Calculated properties

## Ni₁₃Si₃ [No. 229]
DFT-r2SCAN results
maximum on-site magnetic moment: 0.93 μ_B
saturation magnetisation μ_0M_s: 0.30 T
absolute value of the spin polarization at E_F: 69 %

## RuTeZr [No. 129]
DFT-r2SCAN results
remark: the magnetic order is undecided
maximum on-site magnetic moment: 0.80 μ_B
saturation magnetisation μ_0M_s: 0.12 T
absolute value of the spin polarization at E_F: 10 %
energy change from FM to the most stable non-FM ordering: 0.0 meV per magnetic atom

## AgMnO₄V [No. 62]
r2SCAN+U+rVV10 results
maximum on-site magnetic moment: 4.13 μ_B
saturation magnetisation μ_0M_s: 0.00 T
energy change from FM to the most stable non-FM ordering: -5 meV per magnetic atom

## Sc6InGa [Fm-3m]
DFT-r2SCAN results
maximum on-site magnetic moment: 0.48 μ_B
saturation magnetisation μ_0M_s: 0.25 T
absolute value of the spin polarization at E_F: 73 %
energy change from FM to the most stable non-FM ordering: 11 meV per magnetic atom